The recoil ejection of C from the surface of 4H-SiC(0001), with one OH on each top Si atom (momentum imparted along the outward normal to C lying 2.67 Å below the uppermost atom and held to the surface by 4 C-Si bonds, 0.98 nm² surface cell at 0 K) was studied in r2SCAN molecular dynamics (remark: not checked against measurements), where its estimated outward kinetic energy of the ejected C atom after a recoil of 20.66 eV equals 1.02 eV and its estimated outward kinetic energy of the ejected C atom after a recoil of 24.05 eV equals 5.55 eV.